Calculated properties

- stannite Cu2CdSiTe4(001) surface in I-42m: r2SCAN meta-GGA valence band maximum below the vacuum level 4.79 eV
- sodium sulfide (Na2S) in P63/mmc, (10-10) facet: r2SCAN meta-GGA (remark: perhaps lowered by a distortion) surface formation energy 0.33 J m-2
- TiTa2C3 in P-3m1: r2SCAN meta-GGA atomic volume 10.8 Å^3/atom
- ZrTi2Ga4 in I4/mmm: linear response in r2SCAN e-ph coupling parameter λ from the r²SCAN meta-GGA 0.44
- BaCaCoN2 in P4/nmm: r2SCAN meta-GGA mass per unit volume 4.62 g/cm3, energy relative to competing phases 82 meV/atom, E_coh 4.30 eV/atom
- calcium zinc oxysulfide (CaZnOS) in P63mc: r2SCAN meta-GGA mass per unit volume 3.69 g/cm3, energy relative to competing phases 5 meV/atom, E_coh 4.43 eV/atom; vs lab value: density 3.66 g/cm³ (hexagonal, calculated from lattice parameters)
- Li2AgF4 in C2/c: r2SCAN+DMFT at 600 K, paramagnetic largest equal-time local moment along one axis in DMFT 0.95 Bohr magnetons, maximum persistent local magnetic moment along one axis in the paramagnetic state (DMFT) 0.89 Bohr magnetons, Eg (DMFT, paramagnetic) 5.1 eV
- hydrogen sulfide (H2S) in Pbcm: DD-r2SCANH calculated VBM–CBM gap 7.37 eV
- alpha-MnMoO4 in C2/m, (110) surface: r2SCAN+U surface formation energy 0.26 J m-2
- VNiAs in Pnma: r2SCAN meta-GGA E_form -0.50 eV/atom
- Cs4SiS4 in P42/nmc: AMSET (on r2SCAN's bands) electron mobility in the cell 7.9 cm²/Vs, hole mobility μp in the solar cell 1.2 cm²/Vs
- TaVMo(211) surface in Imma: r2SCAN meta-GGA electron work function 4.18 eV